| Crystal | Space group | Case | Functional | Remark | Surface energy [J/m2] | lab value |
|---|---|---|---|---|---|---|
| monoclinic ordered Sb2Se1.5Te1.5 | No. 12 | (010)-oriented surface, 8.3-Å-thick slab | GGA-PBE | doubtful: it includes the strain energy of another functional's geometry | 0.20 | - |
| Y2ScInN4 | P4mm | (110) surface, 11.9 Å film | PET-OMat-S (machine-learned potential) | - | 0.83 | - |
| orthorhombic Ti3MoN2 | No. 44 | (010)-oriented surface, 6.3-Å-thick slab | GGA-PBE | - | 1.88 | - |
| tetragonal InAl2Sb3 | No. 119 | (100)-oriented surface, 11.1-Å-thick slab | r²SCAN | - | 0.57 | - |
| cubic palladium diselenide | - | (010)-oriented surface, 9.4-Å-thick slab | optB86b-vdW | doubtful: it includes the strain energy of another functional's geometry | 0.54 | - |
| hexagonal ordered W0.5Mo0.5N | No. 194 | (11-20)-oriented surface, 5.6-Å-thick slab | DFT-LDA | - | 2.74 | - |
| K2PtCl6-type Rb2WCl6 | - | (111)-oriented surface, 22.7-Å-thick slab | GGA-PBE | doubtful: it includes the strain energy of another functional's geometry | 0.10 | - |
| GaAlO3 | R-3 | (0001) surface, 4.4 Å film | GGA-PBEsol | - | 1.21 | - |
| cubic InN (indium nitride) | No. 216 | (110)-oriented surface, 10.7-Å-thick slab | PET-OMAD-S (machine-learned potential) | - | 1.45 | - |
| monoclinic ordered Mg0.25Cd0.25Zn0.5O | No. 8 | (010)-oriented surface, 6.8-Å-thick slab | MACE-MPA-0 (machine-learned potential) | - | 0.87 | - |
| tetragonal ordered Sc0.75In0.25N | No. 123 | (110)-oriented surface, 9.1-Å-thick slab | GGA-PBE | - | 1.00 | - |
| orthorhombic FeSeS | No. 31 | (100)-oriented surface, 6.9-Å-thick slab | GGA-PBE | doubtful: it includes the strain energy of another functional's geometry | 1.20 | - |
| ZnSnSb2 | I-42d | (110) surface, 4.5 Å film | r²SCAN | - | 0.46 | - |
| tetragonal CdO (cadmium oxide) | No. 136 | (001)-oriented surface, 3.6-Å-thick slab | PBEsol+D3 | doubtful: it includes the strain energy of another functional's geometry | 1.20 | CdO (Fm-3m): mean surface energy = 0.5 J/m² (rough surface enthalpy from heat of dissolution of powder, heat of solution calorimetry) |
| tetragonal TiTaRu2 | No. 123 | (110)-oriented surface, 6.6-Å-thick slab | PET-MAD-S 1.6 (machine-learned potential) | - | 2.55 | - |
| orthorhombic TiTaGe2 | No. 38 | (010)-oriented surface, 4.5-Å-thick slab | GGA-PBEsol | - | 1.82 | - |
| trigonal AuFeTe2 | No. 164 | (10-10)-oriented surface, 3.6-Å-thick slab | GGA-PBEsol | doubtful | 0.69 | - |
| monoclinic LaYO3 (lanthanum yttrium oxide) | No. 12 | (001)-oriented surface, 17.2-Å-thick slab | r²SCAN | - | 0.84 | - |
| trigonal In2NP | No. 156 | (11-20)-oriented surface, 5.8-Å-thick slab | PET-OMat-S (machine-learned potential) | - | 0.55 | - |
| WSiC2 | R3m | (11-20) surface, 9.3 Å film | GGA-PBEsol | doubtful: it includes the strain energy of another functional's geometry | 2.20 | - |
| monoclinic ordered Ge0.5Si0.5P | No. 8 | (010)-oriented surface, 5.2-Å-thick slab | GGA-PBEsol | - | 1.05 | - |
| vacancy-ordered double perovskite Cs2SnBr6 | Fm-3m | (111) surface, 12.5 Å film | PET-OMat-S (machine-learned potential) | - | 0.04 | - |
| hexagonal BaCuP | No. 194 | (11-20)-oriented surface, 6.1-Å-thick slab | GGA-PBE | doubtful: it includes the strain energy of another functional's geometry | 0.80 | - |
| cubic MnZn | No. 221 | (110)-oriented surface, 8.3-Å-thick slab | GGA-PBE | doubtful: it includes the strain energy of another functional's geometry | 1.49 | - |